Calculated properties

Calculations on C5H4N2O2 [P2_1/m] (at 2 GPa) with r2SCAN+D3(BJ) yield a wavenumber of the lowest-lying optical phonon at the Brillouin zone centre (negative if imaginary) of 58.36 cm⁻¹.

With DFT-PBEsol, we obtain for Ba3CaSn2O8 [P-3m1] a wavenumber of the lowest-lying optical phonon at the Brillouin zone centre (negative if imaginary) of -104.1 cm⁻¹.

With MACE-MPA-0 (machine-learned potential), we obtain for ZrPd5Zn [P4/mmm] a wavenumber of the lowest-lying optical phonon at the Brillouin zone centre (negative if imaginary) of 93.89 cm⁻¹.

Calculations on ZrMn6GaGe5 [P-6m2] with SevenNet-0 (machine-learned potential) yield a wavenumber of the lowest-lying optical phonon at the Brillouin zone centre (negative if imaginary) of -87.76 cm⁻¹.

With PET-OMat-S (machine-learned potential), we obtain for TiCr2Ga5 [I4/mmm] (remark: not the ground state) a wavenumber of the lowest-lying optical phonon at the Brillouin zone centre (negative if imaginary) of 100.6 cm⁻¹.

Calculations on KInF3 [R-3] with SevenNet-l3i5 (machine-learned potential) yield a wavenumber of the lowest-lying optical phonon at the Brillouin zone centre (negative if imaginary) of 54.54 cm⁻¹.

With DFT-PBEsol, we obtain for Na3PuO4 [Fmmm] (+3.6% biaxial strain in the (001) plane) a wavenumber of the lowest-lying optical phonon at the Brillouin zone centre (negative if imaginary) of 31.54 cm⁻¹.

Calculations on Ca2Y2O4IBr [P4mm] with SevenNet-0 (machine-learned potential) yield a wavenumber of the lowest-lying optical phonon at the Brillouin zone centre (negative if imaginary) of -37.27 cm⁻¹.